Simulation summary

Compound & Symmetry & System & Theory & Remark & Result & experiment \\
\hline
orthorhombic CaTi$_{2}$O$_{5}$ & No. 55 & - & TASK & - & TASK-calculated energy separation between the lowest direct gap and the fundamental gap 0.02 eV & - \\
trigonal Sc$_{6}$O & No. 162 & - & r²SCAN+rVV10 & - & density 3.27 g/cm³; formation energy with respect to competing phases 17 meV per atom; cohesive energy (E$_{coh}$) 4.94 eV atom⁻¹; total density of states (TDOS) at E$_{F}$ 0.79 per eV per atom & - \\
cubic ordered Ga$_{0.75}$Al$_{0.25}$P & No. 215 & temperature: 300 & HSE06 hybrid DFT & - & c-axis lattice thermal conductivity at 300 K from the Boltzmann transport equation with HSE06 62.93 W/mK & - \\
defect chalcopyrite CdGa$_{2}$Te$_{4}$ & No. 82 & temperature: 300 & DFT (PBEsol) & - & κ$_{L}$ along the c axis at 300 K from the phonon BTE with PBEsol 3.06 W/mK & - \\
orthorhombic Cu$_{2}$ZnGeSe$_{2}$S$_{2}$ & No. 31 & - & r²SCAN+rVV10 & - & density 5.09 g/cm³; formation energy with respect to competing phases 7 meV per atom; cohesive energy (E$_{coh}$) 3.68 eV atom⁻¹ & - \\
příbramite (CuSbSe2) & Pnma & - & r²SCAN with the gap of HSE06, with independent particles & - & max. principal optical refractive index extrapolated to zero photon energy 3.88; Wemple–DiDomenico oscillator energy 3.0 eV & - \\
cubic Hf$_{3}$SiO$_{8}$ & No. 215 & - & HSE06, with r²SCAN's spin-orbit correction & - & calculated energy gap of the photodiode's absorbing layer 6.03 eV & - \\
tetragonal ZnGa$_{2}$GeN$_{4}$ & No. 121 & - & AMSET (on HSE06's bands) & - & μ$_{n}$ (photodiode) 1327.6 cm² V⁻¹ s⁻¹; hole mobility in the photodiode 126.3 cm² V⁻¹ s⁻¹ & - \\
zinc-blende BeTe & - & - & r2SCAN meta-GGA & - & r2SCAN high-frequency relative permittivity 6.90 & electronic permittivity 7 (zinc blende, 298 K, infrared reflection) \\
monoclinic CuMn$_{3}$Br$_{8}$ & No. 12 & - & r²SCAN+U+rVV10 & - & density 4.57 g/cm³; formation energy with respect to competing phases 18 meV per atom & - \\
Ba3CdTa2O9 & P-3m1 & - & r2SCAN meta-GGA & without LO-TO splitting & ω$_{max}$(Γ) 828 cm-1 & - \\
hexagonal Zr$_{3}$Cu$_{4}$Ge$_{2}$ & No. 189 & - & r2SCAN meta-GGA & - & density 7.85 g/cm³; formation energy with respect to competing phases -16 meV per atom; cohesive energy (E$_{coh}$) 5.02 eV atom⁻¹; total density of states (TDOS) at E$_{F}$ 0.36 per eV per atom & - \\
tetragonal CdAs$_{2}$ & No. 98 & - & r²SCAN+rVV10 & - & density 5.84 g/cm³; formation energy with respect to competing phases -26 meV per atom; cohesive energy (E$_{coh}$) 2.61 eV atom⁻¹ & density 5.86 g/cm³ (293 K) \\
monoclinic VS$_{3}$ & No. 11 & - & r²SCAN+rVV10 & - & density 3.43 g/cm³; formation energy with respect to competing phases 23 meV per atom; cohesive energy (E$_{coh}$) 4.33 eV atom⁻¹ & - \\
tetragonal ScGeO & No. 129 & (001) surface plane & r2SCAN meta-GGA & - & E$_{vac}$ − E$_{F}$ 4.97 eV & - \\
Hf5O2N5 & C2/m & (20-3) surface & r2SCAN meta-GGA & - & E$_{vac}$ − E$_{F}$ 4.09 eV & - \\
Bi4Se2S & R-3m & - & r²SCAN+D4 & - & density 8.05 g/cm³; formation energy with respect to competing phases 12 meV per atom; total density of states (TDOS) at E$_{F}$ 0.08 per eV per atom & density 7.93 g/cm³ (laitakarite) \\
K2S3 & Cmc21 & - & r2SCAN meta-GGA & - & formation enthalpy -0.95 eV atom⁻¹ & formation enthalpy -0.983 eV/atom (orthorhombic) \\
rhombohedral Co$_{3}$AuSb$_{12}$ & No. 148 & - & DFT-LDA & - & net spin moment 0.00 μB per atom & - \\
triclinic Ca$_{4}$ZrN$_{4}$ & No. 2 & - & r²SCAN+rVV10 & - & density 3.37 g/cm³; formation energy with respect to competing phases 2 meV per atom; cohesive energy (E$_{coh}$) 5.15 eV atom⁻¹ & - \\
hexagonal ErInO$_{3}$ & - & - & HSE06 hybrid DFT & 4f moments left out & net spin moment 0.00 μB per atom & - \\
tetragonal Ba$_{2}$Ag$_{3}$InSn$_{4}$ & No. 115 & - & r2SCAN meta-GGA & - & density 7.16 g/cm³; formation energy with respect to competing phases 0 meV per atom; cohesive energy (E$_{coh}$) 3.24 eV atom⁻¹; total density of states (TDOS) at E$_{F}$ 0.43 per eV per atom & - \\
tetragonal AgZn$_{2}$AlSe$_{4}$ & No. 82 & - & HSE06 hybrid DFT & - & calculated VBM–CBM gap 2.14 eV & - \\
rhombohedral BaPt(BO$_{3}$)$_{2}$ & No. 148 & - & HSE06 hybrid DFT & - & calculated direct gap E$_{g}$^dir 4.13 eV & - \\